DFT results

Task: estimate the HISS result for MgPb3Sn2Te6 (space group C2/m) (P = 2 GPa).
Answer: calculated band gap 0.9 eV

Task: estimate the r2SCAN+rVV10 result for Cd2Hg2ZnSe5 (space group R3m) (remark: doubtful: the gap is so narrow that the bands may be crossed or inverted).
Answer: calculated band gap 0.1 eV